Simulation summary

Within HSE06 hybrid DFT, a neutral Ge vacancy defect (site 2 of 2) in Ba$_{2}$CuGe$_{3}$ (space group Fmmm) (supercell size: 24 atoms, reference: pure elements) (remark: doubtful: it includes the strain energy of another functional's geometry) is found to have a defect formation energy of 2.00 eV.
A neutral In vacancy defect (site 1 of 2) in ordered In$_{0.75}$Al$_{0.25}$As (space group I-42m) (supercell size: 40 atoms, reference: pure elements) was studied in r2SCAN+D3(BJ)-ATM (remark: doubtful), where its defect formation energy equals 4.16 eV.
A neutral Ag vacancy in AuAg2Sn (space group P4/mmm) (32-atom cell, from the pure elements) was studied in mBEEF (remark: doubtful: it includes the strain energy of another functional's geometry), where its defect formation energy equals 0.21 eV.
A neutral Cu vacancy defect in MnCu$_{4}$ZnAl$_{2}$ (space group P4/mmm) (supercell size: 32 atoms, reference: pure elements) was studied in optB88-vdW (remark: doubtful: it includes the strain energy of another functional's geometry), where its defect formation energy equals 0.69 eV.
Within HSE06 hybrid DFT, the neutral H interstitial in ScIrAu$_{2}$ (space group P4/mmm) (supercell size: 32 atoms, reference: pure elements) (remark: doubtful: it includes the strain energy of another functional's geometry) is found to have a defect formation energy of 0.76 eV.
Within HSE06 hybrid DFT, a neutral Se self-interstitial in Ni$_{2}$Se$_{3}$ (space group R-3c) (30-atom supercell, Ni-rich conditions) (remark: doubtful: it includes the strain energy of another functional's geometry) is found to have a defect formation energy of 3.08 eV.
A neutral P vacancy defect (next to 4 Mn) in La$_{2}$Mn$_{3}$RhP$_{4}$ (space group P-4m2) (supercell size: 30 atoms, reference: pure elements) was studied in HSE06 hybrid DFT (remark: doubtful: it includes the strain energy of another functional's geometry), where its defect formation energy equals -10.07 eV.
The neutral H interstitial in La$_{2}$Ir$_{3}$RhGe$_{4}$ (space group P-4m2) (supercell size: 30 atoms, reference: pure elements) was studied in rev-vdW-DF2 (remark: doubtful: it includes the strain energy of another functional's geometry), where its defect formation energy equals 0.41 eV.
Within HSE06 hybrid DFT, the neutral H interstitial in MgTa$_{3}$B$_{8}$ (space group P6/mmm) (supercell size: 48 atoms, reference: pure elements) (remark: doubtful: it includes the strain energy of another functional's geometry) is found to have a defect formation energy of 0.97 eV.
Within HSE06 hybrid DFT, a neutral N vacancy defect (next to 3 Ge) in ZrGe$_{5}$N$_{8}$ (space group I-4) (supercell size: 28 atoms, reference: pure elements) (remark: doubtful: it includes the strain energy of another functional's geometry) is found to have a defect formation energy of 2.70 eV.
Within r2SCAN+D3(BJ)-ATM, the v_{Cs}^0 defect in tetragonal Cs2PdI2Br4 (space group I4/mmm, no. 139) (36-atom cell, from the pure elements) (remark: doubtful: it includes the strain energy of another functional's geometry) is found to have a defect formation energy of 4.94 eV.
Neutral antisite Ga on the In sublattice in In$_{2}$Ga$_{2}$Al$_{3}$Sb$_{7}$ (space group Imm2) (supercell size: 28 atoms, reference: pure elements) was studied in mBEEF (remark: doubtful: it includes the strain energy of another functional's geometry), where its defect formation energy equals 0.01 eV.